First-principles data

Calculations on MgNbRuNi (space group F-43m, cubic) with SevenNet-l3i5 (machine-learned potential) yield a longitudinal speed of sound in a polycrystal of 5.476 km/s, a transverse speed of sound in a polycrystal of 2.338 km/s and an elastic Debye temperature of 319.1 K. With LDA, we obtain for ScGa₂AlN₄ (space group Amm2, orthorhombic) (+1.5% uniaxial strain parallel to [100]) a calculated band gap of 2.38 eV. With LDA, we obtain for MgZn₃Te₃Se (space group Amm2, orthorhombic) a hole mass (harmonic mean over directions) of 0.215 m_e. With HSE06, we obtain for Y₃HfZn₄ (space group P4/mmm, tetragonal) a calculated band gap of 0.00 eV. Calculations on Rb3PSe4 (space group I-43m) with r2SCAN yield an electron effective mass of 0.78 m_e. Calculations on Al2In3P4Sb (space group R3m) with HSE06 yield a calculated smallest direct gap of 0.256 eV. Calculations on BaFe₂P₂ (space group I4/mmm, tetragonal) with PET-OMAD-S (machine-learned potential) yield an elastic constant C44 of 52.19 GPa, a Poisson's ratio (Hill average) of 0.220, a longitudinal speed of sound in a polycrystal of 5.014 km/s, a transverse speed of sound in a polycrystal of 3.004 km/s and an elastic Debye temperature of 382.9 K. With PET-OMAD-S (machine-learned potential), we obtain for Sn₃Se₄ (space group C2/m, monoclinic) a bulk modulus of 40 GPa. With rVV10, we obtain for SnZnSe₂ (space group R3m, rhombohedral) (external pressure of 2 GPa) a calculated band gap of 0.38 eV. With PET-OMAD-S (machine-learned potential), we obtain for AgCuZnSiS₄ (space group I-4, tetragonal) a formation energy of -0.53 eV/atom. With r2SCAN, we obtain for bismuth tantalate (BiTaO₄) (space group P-1, triclinic) a static dielectric constant of 53.6. Experiment gives BiTaO4 (phase not stated) a static permittivity of 43.5 (ceramic, microwave frequency). Calculations on CsLiAg₂Te₂ (space group P-3m1, trigonal) with PBEsol yield a formation energy of -0.60 eV/atom. Calculations on TaSi (space group Pnma, orthorhombic) with optB88-vdW (remark: doubtful: it includes the strain energy of another functional's geometry) yield a formation energy of -0.27 eV/atom. Calculations on Ba₂SSe (space group R-3m, rhombohedral) (-2.4% uniaxial deformation along [0001], cell otherwise fixed) with N12-SX yield a calculated smallest direct gap of 3.192 eV. With r2SCAN+rVV10, we obtain for Lu₂AlInO₆ (space group P2₁/c, monoclinic) an electron effective mass of 0.39 m_e. Calculations on Ag₂ZnSnTe₄ (space group I-4, tetragonal) (+1.5% biaxial strain parallel to (001)) with SOGGA (remark: without LO-TO splitting) yield a highest zone-center phonon of 179 cm-1. Calculations on Mn₂VO₄ (space group C2/m, monoclinic) (using the Zn₂VO₄ cell parameters) with PBEsol yield a mean distance to the nearest neighbour of 1.902 Å. Calculations on zinc diphosphide (ZnP₂) (space group Pna2₁, orthorhombic) with HSE06 yield a lowest optical phonon at the zone centre (negative if imaginary) of 86.74 cm⁻¹. Calculations on SrLaAu₂P₂ (space group P-3m1, trigonal) with HSE12s yield a density of states within about 0.2 eV of the Fermi level of 0.314 states/eV per atom. Calculations on MgZnCd₂Te₄ (space group Cm, monoclinic) with GW (G0W0 from r2SCAN) yield a calculated band gap of 2.24 eV. Calculations on In₄AlSb₅ (space group R3m, rhombohedral) with PBEsol yield a shear modulus (Hill average) of 21.91 GPa, a Young's modulus (Hill average) of 56.47 GPa, an elastic constant C11 of 77.60 GPa, an elastic constant C12 of 30.17 GPa, an elastic constant C13 of 25.44 GPa and an elastic constant C33 of 83.22 GPa. Calculations on Sc2TeSe3 (space group P1) with SOGGA yield a volume of 24.3 Å³/atom. Calculations on Rh₂NiAl (space group P4/mmm, tetragonal) with HSE06 yield a volume of 12.6 Å³/atom. With PBEsol, we obtain for LaAlF6 (space group Fm-3m) (remark: without LO-TO splitting) a highest zone-center phonon of 628 cm-1. Calculations on Al4TeSeS2 (space group R3m) with HSE06+D3(BJ) (remark: without LO-TO splitting) yield a highest zone-center phonon of 486 cm-1. Calculations on NbW₄Mo (space group C2/m, monoclinic) (external pressure of 6 GPa) with r2SCAN yield a calculated band gap of 0.00 eV. Calculations on ScPdCdZn (space group F-43m, cubic) with MACE-MPA-0 (machine-learned potential) yield a bulk modulus of 83 GPa. Calculations on V2MoCr (space group Fm-3m) (-0.75% uniaxial strain along [110]) with HISS yield a lowest optical phonon at the zone centre (negative if imaginary) of 222.4 cm⁻¹. With r2SCAN, we obtain for Ba2Zn2SiAl (space group P-6m2) a formation energy of -0.33 eV/atom. With WC, we obtain for MgGa₂PbN₄ (space group I-42m, tetragonal) a formation energy of -0.21 eV/atom. With HSE06, we obtain for Be₂ZnCdTe₄ (space group Pc, monoclinic) a density of 5.487 g/cm³, a mean distance to the nearest neighbour of 2.516 Å, a lattice constant a of 6.947 Å, a lattice constant b of 7.263 Å, a lattice constant c of 10.95 Å and a β of the conventional cell of 129.3 °. Calculations on LaLu₂In₃ (space group P4/mmm, tetragonal) with PET-OMat-S (machine-learned potential) (remark: without LO-TO splitting) yield a highest zone-center phonon of 119 cm-1.